First-principles data

r²SCAN predicts that Ta2CrRu [P4/mmm, #123] has a volume per atom of 15.2 A^3/atom.